rVV10 predicts that C2H7ClN4O4Te (P-1) (remark: doubtful) has a hole mass (harmonic mean over directions) of 7.654 m_e. r²SCAN predicts that MgZn5O6 (C222, #21) ((010) biaxial strain, ε = -0.8%) has a hole mass (harmonic mean over directions) of 0.684 m_e, an energy relative to the unstrained cell of 0.422 meV/atom and a mean in-plane stress, positive in tension of -0.754 GPa. r²SCAN predicts that Ca4N2ClI (R-3m) has a hole mass (harmonic mean over directions) of 0.825 m_e. PBEsol+SOC gives GdAuOSe (P4/nmm) (remark: doubtful: the gap is so narrow that the bands may be inverted) a hole mass (harmonic mean over directions) of 0.204 m_e. r2SCAN+D3(BJ) gives CS2 (P42/mnm, #136) ((001) biaxial strain, ε = +1.5%) (remark: doubtful) a hole mass (harmonic mean over directions) of 1.426 m_e. MN15-L gives Se2S (P21, #4) (at 2 gigapascals) a hole mass (harmonic mean over directions) of 0.863 m_e. r2SCAN+D3(BJ)-ATM gives vacancy-ordered double perovskite Rb2PtCl6 a hole mass (harmonic mean over directions) of 2.678 m_e. optB88-vdW gives Cu3P (Pm-3m, #221) a hole mass (harmonic mean over directions) of 0.762 m_e. r²SCAN gives Y2Sc2InN5 (C2) a hole mass (harmonic mean over directions) of 0.457 m_e, a median energy of the optical transitions of 5.522 eV and an energy relative to the Imm2 order of -4.986 meV/atom. N12 predicts that C7H5NO5 (P-1, #2) ((001)-plane biaxial strain: +1.5%, cell clamped out of plane) (remark: doubtful) has a hole mass (harmonic mean over directions) of 4.576 m_e. r²SCAN gives Ag3GeF7 (R3m, #160) (+3% [11-20] uniaxial strain) (remark: doubtful) a hole mass (harmonic mean over directions) of 6.253 m_e. r²SCAN predicts that Cu3AgTiTe4 (I222, #23) ((001)-plane biaxial strain: -2.4%, cell clamped out of plane) (remark: doubtful) has a hole mass (harmonic mean over directions) of 0.998 m_e. HSE06+D3 gives C4H10 (P21/c) (remark: doubtful) a hole mass (harmonic mean over directions) of 3.330 m_e. r²SCAN gives Tl3SeO4F (I4/mcm, #140) (+2.4% [001] uniaxial strain) a hole mass (harmonic mean over directions) of 0.862 m_e, an energy relative to the unstrained cell of 0.820 meV/atom and a uniaxial stress, positive in tension of 0.684 GPa. r²SCAN gives KLuTe2 (P63/mmc, #194) a hole mass (harmonic mean over directions) of 0.387 m_e, a shear modulus (Hill average) of 19.59 GPa, a Young's modulus (Hill average) of 48.65 GPa, an elastic constant C11 of 60.96 GPa and an elastic constant C12 of 19.47 GPa. r2SCAN+D4+SOC gives C14H9I (Pnma, #62) (at 6 gigapascals) (remark: doubtful) a hole mass (harmonic mean over directions) of 1.590 m_e. PBEsol gives SrNiSb2O6 (R3, #146) (remark: doubtful) a hole mass (harmonic mean over directions) of 3.893 m_e. r2SCAN+rVV10 predicts that CdZn4S2Se3 (Imm2, #44) has a hole mass (harmonic mean over directions) of 0.350 m_e. r2SCAN+D3(BJ) gives C6H6N2O2Te (P-1, #2) ((001) biaxial strain, ε = -2%) a hole mass (harmonic mean over directions) of 2.078 m_e. r²SCAN predicts that BeCdHgS3 (P3m1, #156) has a hole mass (harmonic mean over directions) of 0.412 m_e, a shear modulus (Hill average) of 17.49 GPa, a Young's modulus (Hill average) of 48.16 GPa, an elastic constant C11 of 77.60 GPa and an elastic constant C12 of 52.20 GPa. rev-vdW-DF2 predicts that orpiment (As2S3) (P21/c) (-1% biaxial strain in the (010) plane) has a hole mass (harmonic mean over directions) of 0.713 m_e, an energy relative to the unstrained cell of 1.331 meV/atom and a mean in-plane stress, positive in tension of -0.906 GPa. PBEsol gives CrSn2TaO8 (Immm, #71) (remark: doubtful) a hole mass (harmonic mean over directions) of 3.039 m_e. N12 predicts that Ba2SrCaSe3S (P1) has a hole mass (harmonic mean over directions) of 0.521 m_e. rVV10 predicts that C3H6N8 (P-1) (+2% biaxial strain in the (001) plane, other dimensions held) (remark: doubtful) has a hole mass (harmonic mean over directions) of 2.989 m_e.